Calculated properties

PBEsol predicts that triclinic Cs2Tl2Te2Se (space group P-1, #2) has a volume of 42.2 Å³/atom.
HISS+SOC predicts that rhombohedral Cs3Al2GaBi3H3 (space group R3, #146) has a volume of 29.9 Å³/atom.
r2SCAN gives orthorhombic La3InGe (space group Fmmm, #69) a volume of 30.0 Å³/atom.
MEAM (force field) predicts that triclinic Mn2Fe7Co (space group P1, #1) has a volume of 11.8 Å³/atom.
PBEsol gives Ga3AlN2P2 (space group R3m) a volume of 15.5 Å³/atom.
PET-MAD-S 1.6 (machine-learned potential) predicts that monoclinic Rb2TeBrCl3I2 (space group Cm, #8) has a volume of 36.8 Å³/atom.
HSE03 gives monoclinic Zr4CoNiPt2 (space group Pm, #6) a volume of 17.7 Å³/atom.
PBEsol gives tetragonal RhAl2 (space group I4/mmm, #139) (remark: doubtful: it relaxed to a cell whose proportions differ from the given one's by over 8%) a volume of 13.9 Å³/atom.